{"formula": "N2H4* → NH2NH* + H* on Mo(110) precovered with 1.7 C6H6/nm²", "case": "lateral cell area: 1.75 nm²", "xc": "r2SCAN+rVV10//rev-vdW-DF2", "remark": "the same calculation in rev-vdW-DF2 missed its lab check on clean surfaces' barriers", "activation barrier relative to the adsorbed reactant [eV]": 0.48, "Ea of the reverse step, with the products adsorbed apart as the reference [eV]": 1.90}
{"formula": "surface reaction Rh(CH2CHCH2)3_ads → Rh(CH2CHCH2)2(CH2CHCH)_ads + H_ads on Rh(111) with 10.2 × 10¹⁴ cm⁻² of preadsorbed O", "case": "lateral cell area: 1.57 nm²", "xc": "rev-vdW-DF2", "remark": "this method missed its lab check on clean surfaces' barriers; an adsorbed state may be short-lived", "activation barrier relative to the adsorbed reactant [eV]": 0.70}